DFT results

Q: What does r2SCAN+rVV10 give for FGaO (space group Pmmn)?
A: The shortest Ga–F bond length is 1.92 Å and the shortest Ga–O bond length is 1.93 Å.

Task: estimate the r2SCAN+SOC result for N2Sr3 (space group Ia-3).
Answer: spin splitting ΔEVB 0.00 meV, valence-band spin-splitting coefficient α 0.00 eV Å, spin splitting of the conduction band 0.00 meV and conduction-band spin-splitting coefficient α 0.00 eV Å

Q: What does r2SCAN+rVV10 give for AgCl4CsCu2 (space group I222)?
A: The calculated minimum direct band gap is 2.83 eV.

Q: What does r2SCAN give for Hg2O6Rb2Te (space group C2/m)?
A: The number of 5p electrons per tellurium atom in filled states is 1.3, the DOS-weighted average of E − E_VBM over occupied Te 5p states is -5.26 eV, the number of 2p electrons per oxygen atom in filled states is 5.1 and the DOS-weighted average of E − E_VBM over occupied O 2p states is -2.64 eV.

Q: What does r2SCAN+U give for MnTiV4O12 (space group C2)?
A: The magnetic moment is 0.00 μ_B/atom.

Q: What does r2SCAN give for CrIrPt2 (space group P4mm)?
A: The ħω_p is 5.11 eV, the root-mean-square Fermi velocity is 4.25 ×10⁵ m/s, the interconnect figure of merit ρλ is 8.91 ×10⁻¹⁶ Ω m², the smallest intraband plasma frequency is 2.51 eV, the ħω_p (max) is 6.01 eV and the resistivity–mean free path product along the best axis is 6.62 ×10⁻¹⁶ Ω m².

Task: estimate the r2SCAN result for Ag2PtSc3 (space group Cmmm).
Answer: formation energy from the elements -0.64 eV/atom

Task: estimate the r2SCAN+rVV10 result for C6H16N4O6 (space group P21/c).
Answer: effective mass of holes in the b direction 25 m₀